Calculated properties

According to DFT-r2SCAN, Ba$_6$CdAu (I4/mmm, No. 139) has an electronic DOS in a window of about ±0.2 eV centered on the Fermi energy of 1.098 states/eV per atom.